Formula, Symmetry, Theory, Remark, Formation energy from the elements [eV/atom]
RuNiAl₄, R-3m, LDA, doubtful: it includes the strain energy of another functional's geometry, -0.38